Computed values

CMoTi₂ [C2/m] by HSE -> average DOS within approximately ±0.2 eV of the Fermi level 0.415 states/eV per atom, average band velocity magnitude at E_F 4.010 10⁵ m/s
CuRh₃Y₂ [R3̄m] by MACE-MPA-0 (machine-learned potential) -> volume 17.8 Å³/atom
RuCu8 [I4/mmm], at 12 GPa by PET-MAD-S 1.6 (machine-learned potential) -> volume 11.0 Å³/atom
InAl3Ga2N6 [Cm], -3% biaxial strain in the (001) plane by r2SCAN+D3(BJ) -> theoretical minimum direct band gap 3.093 eV
CuNiTe [F4̄3m], pressure: 10 GPa by DFT-LDA -> frequency of the lowest Γ-point optical mode (negative values denote imaginary frequencies) 156.3 cm⁻¹
CuRhSi₂Ti [I4̄m2], in the ZrRhCuSi₂ lattice by GGA-PBEsol -> bulk resistivity at room temperature 47.8 μΩ·cm
Ag₂RuW [Cmcm] by sX-LDA -> average DOS within approximately ±0.2 eV of the Fermi level 0.444 states/eV per atom
GaMoNbSc [P4mm] by PET-OMat-S (machine-learned potential) -> single-crystal elastic constant C44 48.54 GPa, polycrystalline Poisson's ratio ν (Hill average) 0.303, longitudinal acoustic velocity (polycrystalline average) 5.165 km/s, S-wave velocity of the polycrystalline material 2.747 km/s, Debye temperature from elastic wave velocities 350.1 K